With DFT-PBEsol, we obtain for Nb2C (P-3m1) an average DOS within approximately ±0.2 eV of the Fermi level of 0.470 states/eV per atom.
Calculations on TaAl3 (I4/mmm) (on the lattice of HfAl3) with DFT-PBEsol yield an average DOS within approximately ±0.2 eV of the Fermi level of 0.198 states/eV per atom and an avg. Fermi velocity v_F of 3.505 10⁵ m/s.
With DFT-PBEsol, we obtain for Nb2CAl MAX phase (P63/mmc) an average DOS within approximately ±0.2 eV of the Fermi level of 0.395 states/eV per atom.
With DFT (LDA), we obtain for CoNiSi2 (P21) (+1% uniaxial strain along [001]) an average DOS within approximately ±0.2 eV of the Fermi level of 0.389 states/eV per atom, an E_strain of 0.700 meV/atom and a σ (uniaxial, tension positive) of 2.228 GPa.
In experiments on CoFe (CuZn type, Pm-3m), the ordered moment is 3 μB (for Fe, ordered state). With DFT-PBEsol, we obtain for CoFe (Cmmm) an average DOS within approximately ±0.2 eV of the Fermi level of 0.876 states/eV per atom, a spin polarization near E_F of -64.01 % and a largest single-site spin moment (m_max) of 2.619 μ_B.
With DFT (LDA), we obtain for AlVGe2 (R3m) an average DOS within approximately ±0.2 eV of the Fermi level of 0.718 states/eV per atom and an avg. Fermi velocity v_F of 4.404 10⁵ m/s.
With WC, we obtain for CaCu5-type LaNi5 (+1.6% biaxial strain in the (0001) plane) an average DOS within approximately ±0.2 eV of the Fermi level of 1.115 states/eV per atom, a spin polarization near E_F of -15.64 % and a largest single-site spin moment (m_max) of 0.256 μ_B.
With DFT-PBEsol, we obtain for CuAl2 (I4/mmm) an average DOS within approximately ±0.2 eV of the Fermi level of 0.382 states/eV per atom.